## alpha-quartz SiO2, -1% biaxial strain in the (0001) plane
PBEsol results
strain-induced change in total energy: 0.985 meV per atom
average in-plane stress (σxx + σyy)/2 (tensile > 0): -0.833 GPa

## Cs2RbF3 [I4/mmm], -1.2% biaxial strain in the (110) plane
PBE results
strain along the (110) plane normal: 0.781 %

## HgMgI4 [P-4m2]
PBE+D3(BJ) results
hole effective mass mh* harmonically averaged over directions: 0.803 mₑ

## NaCsCl2 [Cmcm]
PBE results
ΔEf: -1.89 eV atom⁻¹

## Fe2PCl, free-standing 2D crystal, -0.5% uniaxial strain along a shortest lattice vector
PBE results
calculated Eg: 0.00 eV

## Zn4TeSe3 [P-43m]
r2SCAN+D3(BJ) results
effective mass of electrons: 0.13 mₑ

## LiOsO3 [R-3c], +1.5% biaxial strain in the (0001) plane, other dimensions held
PET-OMAD-S (machine-learned potential) results
strain-induced change in total energy: 5.390 meV per atom
average in-plane stress (σxx + σyy)/2 (tensile > 0): 5.680 GPa

## GaInCdS4 [P222]
r2SCAN+rVV10 results
remark: doubtful
hole effective mass mh* harmonically averaged over directions: 0.505 mₑ

## MoSTe, free-standing 2D crystal, -1% uniaxial strain along a shortest lattice vector
LDA (VWN) results
calculated Eg: 1.03 eV

## tetragonal LaC2, +1.6% uniaxial strain along [001]
WC results
remark: without LO-TO splitting
highest-frequency Γ mode without LO–TO splitting: 1616 1/cm

## MgZnO2 [Fd-3m]
r2SCAN results
ρ: 5.313 g cm⁻³
average nearest-neighbor distance ⟨dNN⟩: 2.108 Å
a: 8.474 Å

## ZnCd3Te2Se2 [Amm2], -3.6% uniaxial strain along [001]
r2SCAN results
hole effective mass mh* harmonically averaged over directions: 0.230 mₑ
strain-induced change in total energy: 3.406 meV per atom
uniaxial stress σ (positive in tension): -0.890 GPa

## VNbTi2N4 [C2/m], -0.8% biaxial strain in the (100) plane
MACE-MPA-0 (machine-learned potential) results
strain-induced change in total energy: 1.365 meV per atom
average in-plane stress (σxx + σyy)/2 (tensile > 0): -2.853 GPa

## In2Al5 [I4/mmm]
SevenNet-l3i5 (machine-learned potential) results
average volume per atom: 19.5 Å^3/atom

## InAg [P4/mmm]
PBEsol results
density of states N(E) averaged over approximately EF ± 0.2 eV: 0.332 states/eV per atom
mean magnitude of the group velocity on the Fermi surface: 12.01 10⁵ m/s

## IrCo3Si4 [R3]
MACE-MPA-0 (machine-learned potential) results
remark: without LO-TO splitting
highest-frequency Γ mode without LO–TO splitting: 414 1/cm

## Rh3NdC [Pm-3m], -1.5% biaxial strain in the (001) plane
revPBE results
remark: 4f levels left out
calculated Eg: 0.00 eV

## GaInSb2 [P3m1], -2% biaxial strain in the (10-10) plane
PBEsol results
strain-induced change in total energy: 7.764 meV per atom
average in-plane stress (σxx + σyy)/2 (tensile > 0): -1.907 GPa

## PdCoFe [P3m1], +1% uniaxial strain along [0001]
EAM (force field) results
average volume per atom: 12.8 Å^3/atom

## MnP-type PtSi
PBEsol results
density of states N(E) averaged over approximately EF ± 0.2 eV: 0.225 states/eV per atom
VRH shear modulus G: 76.17 GPa
modulus of elasticity (Hill average): 202.4 GPa

## SiGe [I-4m2]
r2SCAN results
average volume per atom: 16.9 Å^3/atom

## Ti2HfCN2 [Imm2]
PBE results
average volume per atom: 10.7 Å^3/atom

## NbBaSb2 [I4/mmm]
SevenNet-l3i5 (machine-learned potential) results
ΔEf: -0.53 eV atom⁻¹

## Co3O2F4 [Pmn21]
PBE results
remark: not the ground state
magnetic moment: 0.77 Bohr magnetons per atom